monoclinic iron cobalt phosphide (Fe2CoP6) [P2/m]; r²SCAN (remark: the magnetic order is undecided); maximum local magnetic moment: 0.77 μB; net magnetization: 0.06 T; magnitude of the spin polarization at the Fermi level: 34 %; magnetic energy difference ΔE = E_other − EFM (lowest-energy other order): -6.7 meV per magnetic atom
trigonal Al8C5S2 [P-3m1]; HSE06; volume per atom: 14.2 A^3/atom
cubic nickel zinc nitride (Ni3ZnN) [Pm-3m]; r²SCAN; bulk elastic modulus: 216 GPa
MgAs2 [Pna21]; r2SCAN+rVV10; calculated direct band gap: 1.53 eV